## Rb2CaMgF6 in Fm-3m
HISS results
electron effective mass m*: 0.49 m0

## ZnHgCdSnS$_4$ in Pm
WC results
electron effective mass m*: 0.41 m0